Calculated properties

When ZnZrO3 (R3c) is calculated with GGA-PBEsol (remark: doubtful), the reciprocal of the direction-averaged inverse hole effective mass is 2.876 m_0.

We ran GGA-PBE on the (0001) surface of C40 molybdenum disilicide (11.0 Å film) (remark: doubtful: it includes the strain energy of another functional's geometry) and found that its surface energy σ is 2.01 J/m2.

When the (112̄0) surface of rhombohedral Ga₂CS (R3m) (3.5 Å film) is calculated with PBE+D3(BJ) (remark: doubtful: it includes the strain energy of another functional's geometry), the surface energy σ is 0.94 J/m2.

We ran GGA-PBE on the (101) surface of tetragonal NiRu (P4/mmm) (4.2 Å film) and found that its avg. NN distance rNN is 2.480 Å, its slab thickness d between the centres of the outermost atoms is 2.099 Å and its shortest interatomic distance is 2.419 Å.

We ran SCAN on orthorhombic Au₄In₄SnSb₃ (Amm2) and found that its mean density of states in a window of roughly ±0.4 eV centred on EF is 0.357 states/eV per atom.

When a (100) film of TiZr (about 8 Å thick ({11-20} on the underlying hexagonal axes), with Ga for the outermost Ti) is calculated with GGA-PBEsol, the calculated energy band gap is 0.00 eV.

We ran PET-OMat-S (machine-learned potential) on the (010) surface of monoclinic TaNbP₂ (Pc) (4.7 Å film) and found that its surface energy σ is 2.00 J/m2.

We ran WC on the (11-20) surface of AlGaO3 (R3c) (4.9 Å film) and found that its ionization potential is 6.86 eV.

We ran GGA-PBEsol on orthorhombic W₃Ta₃B₂P₂ (Amm2) and found that its formation energy is -0.46 eV per atom.

We ran PET-MAD-S 1.6 (machine-learned potential) on the (112̄0) surface of trigonal CuInSSe (P3m1) (4.0 Å film) and found that its surface energy σ is 0.30 J/m2.

We ran r²SCAN on the (101) surface of tetragonal BaMn₂P₂ (I4/mmm) (10.8 Å film) and found that its net magnetic moment μ is 0.93 μB per atom.

We ran GGA-PBE on the (010) surface of SnSi2 (Imm2) (6.2 Å film, hydrogen-capped) and found that its electron affinity χ is 3.75 eV.

We ran GGA-PBE on neutral antisite Sn on the Si sublattice in tetragonal Mg₂SnSiN₄ (I4̄) (32-atom cell, from the pure elements) (remark: doubtful: it includes the strain energy of another functional's geometry) and found that its E_f is 4.53 eV.

When hexagonal HfZrN₂ (P6̄m2) is calculated with GGA-PBEsol, the mean density of states in a window of roughly ±0.4 eV centred on EF is 0.246 states/eV per atom.

When orthorhombic NbW (Cmme) is calculated with MACE-MPA-0 (machine-learned potential), the volume per atom is 17.1 Å3/atom.

We ran PBE+rVV10L on a (110) film of PtAl (about 13 Å thick, with Ga for the outermost Al) and found that its vacuum work function is 4.78 eV.